Compound & System & Method & Remark & Shortest bond from adsorbate Si to surface Ni [Å] & Shortest bond from adsorbate H to surface Ni [Å] & Longest Si-H bond length within the adsorbate [Å] & Si-Cl bond length within the adsorbate [Å] \\
\hline
SiH3Cl on CH2CHCH2-precovered (2.9 nm⁻²) Ni-terminated δ-Ni2Si(100), b<a<c & 1.05 nm² cell & rev-vdW-DF2 & the layer rearranges into a higher form than its reference, and a lower one may exist & 2.30 & 1.53 & 1.80 & 2.14 \\